Formula, Symmetry, Case, Functional, Calculated energy gap [eV]
Pd₆Al₅, "Immm, no. 71", "(001) face, 12.9 Å film", v2-sregTM, 0.0